Computed values

3C-CSi, C–B defect pair (C_{Si}–B_{Si}), 3C polytype, charge 0, Cs symmetry, local vibrational mode: the 2nd highest of 6, mostly of atoms other than the defect's C and B, in a phonon gap by HSE06 at r2SCAN's lattice (remark: its lab check passed, but had no case like this) => harmonic wavenumber 717 cm-1